DFT results

| compound | space group | case | theory | electron work function [eV] |
|---|---|---|---|---|
| Ca2WN2 | #12 | (0 1 0) facet, 10.3 Å slab | PBE | 3.06 |